* Mg2ZnV2O8 in C2/m: HISS harmonic mean of the directional hole effective masses 1.454 m0, G$_{Hill}$ 67.01 GPa, VRH Young's modulus 171.9 GPa, maximum phonon frequency at Γ (simulation cell) 938.5 cm-1, enthalpy of mixing ΔH$_{mix}$ from the R$\bar{3}$m end members Mg$_3$V$_2$O$_8$ and Zn$_3$V$_2$O$_8$ -1.832 meV atom⁻¹, Poisson's ratio (Hill) 0.283